First-principles data

[RPBE//rev-vdW-DF2] atomic H adsorbed on Rh(111) precovered with 1.9 acac per nm², 1.57 nm² cell, acac: acetylacetonate (remark: the same calculation in rev-vdW-DF2 missed its lab check on clean surfaces): formation energy (against H2(g)) = -0.30 eV
[r2SCAN] fluorine interstitial (F_i) in a-In-Ga-Zn-O with In:Ga:Zn = 5:1:6, site occupied as fluoride at defect charge -1, F bound 1.98 Å from Ga and 2.30 Å from Zn, electron chemical potential at the CBM, ½F2 reference state (remark: a learned potential made the glass; not checked against measurements; one site in one model): formation energy (charge -1) = -2.96 eV
[optB88-vdW//rev-vdW-DF2] Mo(N(CH3)2)2 adsorbed on Mo/N-terminated β-Mo2N(001) (remark: the same calculation in rev-vdW-DF2 missed its lab check): formation energy (against Mo(s), CH4(g), NH3(g) and H2(g)) = 1.87 eV
[r2SCAN+rVV10//rev-vdW-DF2] Ti(HCl)(NH2)Cl2 adsorbed on the N/Ti-terminated TiN(100) surface (remark: the same calculation in rev-vdW-DF2 missed its lab check): formation energy (against Ti(s), HCl(g), NH3(g) and H2(g)) = -6.54 eV
[optB88-vdW//rev-vdW-DF2] OH* on the Ni-terminated δ-Ni2Si(100) surface (axes b < a < c) (remark: the same calculation in rev-vdW-DF2 missed its lab check): formation energy (against H2O(g) and H2(g)) = -0.70 eV
[rev-vdW-DF2] CH2C(C)CH adsorbed on the Mo(111) surface (remark: this method missed its lab check): formation energy (against CH4(g) and H2(g)) = 3.02 eV
[HSE06] substitutional Cl on the O site in amorphous In-Zn-O (In:Zn = 1:3), oxygen position formerly bound to zinc at 1.97, 1.99 and 2.06 Å and indium at 2.22 Å, Fermi level at the bottom of the conduction band, relative to half a molecule each of Cl2 and O2 (remark: a learned potential made the glass; not checked against measurements; one site in one model): formation energy (charge +1) = 1.13 eV, formation energy (charge -1) = 4.12 eV
[r2SCAN] O vacancy holding two H in amorphous In-Ga-Zn oxide (In:Ga:Zn = 1:1:4), averaged over sites, Fermi level at EC, chemical potentials from ½O2 and ½H2 (remark: a learned potential made the glass; not checked against measurements): formation energy (charge +2) = 2.52 eV, formation energy (charge 0) = 3.74 eV
[RPBE//rev-vdW-DF2] Ta(C2H5)I4(ads) on Al3Ta(110) with Al termination (remark: the same calculation in rev-vdW-DF2 missed its lab check): formation energy (against Ta(s), CH4(g), HI(g) and H2(g)) = -1.34 eV
[HISS] O-vacancy defect near the interface of an amorphous HfO2 film on amorphous InGa3Zn2O8, distance to interface 2 = 2.0 Å, in a-HfO2, Hf coordination number 3, EF − E_VBM(a-InGa3Zn2O8) = 0, μ from the O2 molecule (remark: one site in one model; a charge may be bound only by the small cell; not checked against measurements): formation energy (charge 0) = 6.74 eV
[RPBE//rev-vdW-DF2] CH2C(CH)C(CH2)O adsorbed on the Ru(10-11) surface (remark: the same calculation in rev-vdW-DF2 missed its lab check): formation energy (against CH4(g), H2O(g) and H2(g)) = 6.12 eV
[rev-vdW-DF2] NbBr(ads) on NbSi2(10-12) with Si termination (remark: this method missed its lab check): formation energy (against Nb(s), HBr(g) and H2(g)) = -2.02 eV
[r2SCAN+rVV10//rev-vdW-DF2] Al(N(CH3)2)(C2H5) adsorbed on Al-terminated Al3Ti(110) (remark: the same calculation in rev-vdW-DF2 missed its lab check): formation energy (against Al(s), CH4(g), NH3(g) and H2(g)) = 1.53 eV
[HISS] fluorine-on-oxygen substitutional defect in amorphous indium-gallium-zinc oxide (In:Ga:Zn molar ratio of 1:1:2), O site with Ga–O = 1.83 Å and Zn–O = 1.95, 1.97, 2.05 Å before defect formation, EF = E_CBM, chemical potentials from ½F2 and ½O2 (remark: a learned potential made the glass; not checked against measurements; one site in one model): formation energy (charge +1) = 0.10 eV, formation energy (charge -1) = 1.00 eV
[r2SCAN] O-vacancy defect near the interface of an amorphous HfO2 film on amorphous InGaZn4O7, 1.0 Å from interface 1 in a-HfO2, coordinated by 2 Hf and 1 Zn, EF at the a-InGaZn4O7 VBM, chemical potential referenced to O2 molecules (remark: one site in one model; the defect moves or rebonds away from this site; not converged with the cell's size; a lower structure may be missing; not checked against measurements): formation energy (charge +2) = -0.50 eV
[optB88-vdW//rev-vdW-DF2] TaN adsorbed on N-terminated ε-TaN(10-11) (remark: the same calculation in rev-vdW-DF2 missed its lab check): formation energy (against Ta(s), NH3(g) and H2(g)) = -0.61 eV
[optB88-vdW//rev-vdW-DF2] Al(N(CH3)2)(acac) adsorbed on Al/Rh-terminated RhAl(110), acac: acetylacetonate (remark: the same calculation in rev-vdW-DF2 missed its lab check): formation energy (against Al(s), CH4(g), H2O(g), NH3(g) and H2(g)) = 2.28 eV
[optB88-vdW//rev-vdW-DF2] atomic O adsorbed on Al-terminated θ-CuAl2(001) precovered with 10.9 O per nm², periodic surface cell of 1.46 square nanometres (remark: the same calculation in rev-vdW-DF2 missed its lab check on clean surfaces; the surface itself rearranges; the layer rearranges into a higher form than its reference, and a lower one may exist; the layer has a lower arrangement that the search missed; may include a further rebuilding of the surface): formation energy (against H2O(g) and H2(g)) = -2.98 eV, change in adsorption energy from the clean surface (positive if weaker) = -0.69 eV
[RPBE//rev-vdW-DF2] Ti(N(CH3)2)2Cp adsorbed on Si-terminated C49-TiSi2(021) (axes a < c < b) (remark: the same calculation in rev-vdW-DF2 missed its lab check; some starts fell apart, so it may be short-lived): formation energy (against Ti(s), CH4(g), NH3(g) and H2(g)) = 9.80 eV
[rev-vdW-DF2] CH3C(CH)NCHCHNC(CH)CH3 adsorbed on the Al/Ni-terminated NiAl(110) surface (remark: this method missed its lab check): formation energy (against CH4(g), NH3(g) and H2(g)) = 8.73 eV
[RPBE//rev-vdW-DF2] Si-terminated HfSi(210) (lattice constants b < c < a) with adsorbed SiCl3 (remark: the same calculation in rev-vdW-DF2 missed its lab check): formation energy (against HCl(g), SiH4(g) and H2(g)) = -2.95 eV
[r2SCAN+rVV10//rev-vdW-DF2] SiH2Br on tetragonal MoSi2(112) with Si termination (remark: the same calculation in rev-vdW-DF2 missed its lab check; some starts fell apart, so it may be short-lived): formation energy (against SiH4(g), HBr(g) and H2(g)) = -1.81 eV
[HSE06] N2 interstitial in amorphous Ga2O3, next to a void, where at charge 0 it settles as molecular N2, both N atoms lacking metal bonds, Fermi level at the bottom of the conduction band, N2 gas as the reference state (remark: a learned potential made the glass; not checked against measurements; without dispersion; one site in one model): formation energy (charge 0) = 0.78 eV
[HSE06 (relaxed in HSE06)] oxygen interstitial (O_i) in a-In-Ga-Zn-O with In:Ga:Zn = 2:1:3, site-averaged, EF at the CBM, relative to ½O2 (remark: a learned potential made the glass; not checked against measurements, and a related check on crystals missed): formation energy (charge 0) = 0.78 eV, formation energy (charge -1) = 0.45 eV, formation energy (charge -2) = -0.73 eV
[RPBE//rev-vdW-DF2] cyclo[CH(SiCl)CHCHCHCH] adsorbed on Si-terminated CoSi2(111) (remark: the same calculation in rev-vdW-DF2 missed its lab check): formation energy (against HCl(g), SiH4(g), CH4(g) and H2(g)) = 6.01 eV
[RPBE//rev-vdW-DF2] cyclic fragment cyclo[CH2CH2CH2CH2CH2CH] adsorbed on Si-terminated WSi2(112) in its tetragonal form (remark: the same calculation in rev-vdW-DF2 missed its lab check): formation energy (against CH4(g) and H2(g)) = 4.87 eV
[r2SCAN+rVV10//rev-vdW-DF2] N(CH3)2 adsorbed on Al/Ir-terminated IrAl(110) (remark: the same calculation in rev-vdW-DF2 missed its lab check): formation energy (against CH4(g), NH3(g) and H2(g)) = 1.51 eV
[optB88-vdW//rev-vdW-DF2] CH2C(C)CHCHC adsorbate on a Sc/Si-terminated ScSi(010) slab (bulk axes c < a < b) (remark: the same calculation in rev-vdW-DF2 missed its lab check): formation energy (against CH4(g) and H2(g)) = 6.54 eV
[rev-vdW-DF2] Al(CH3CH(CH3)O) adsorbed on Al-terminated γ-TiAl(110) (remark: this method missed its lab check): formation energy (against Al(s), CH4(g), H2O(g) and H2(g)) = 0.47 eV
[DD-PBE0] F_i defect in amorphous In-Zn oxide, cation ratio In:Zn = 1:2, site-averaged, EF at the CBM, relative to ½F2 (remark: a learned potential made the glass; not checked against measurements): formation energy (charge -1) = -3.21 eV
[HSE06] one added water molecule (whole or as two hydroxyls) in amorphous In-Zn oxide (In:Zn = 5:1), at a site beside a void where it rests at charge 0 as two hydroxyls, with O bonded to In at 2.17 Å, In at 2.30 Å, In at 2.34 Å, and O bonded to In at 2.17 Å, In at 2.32 Å, In at 2.58 Å, Fermi level at the conduction band minimum, against water vapour (remark: a learned potential made the glass; not checked against measurements, and a related check on crystals missed; without dispersion; one site in one model): formation energy (charge 0) = -0.95 eV
[optB88-vdW//rev-vdW-DF2] RuCl(CO)2(ads) on RuAl(100) with Al termination (remark: the same calculation in rev-vdW-DF2 missed its lab check): formation energy (against Ru(s), CH4(g), H2O(g), HCl(g) and H2(g)) = 0.51 eV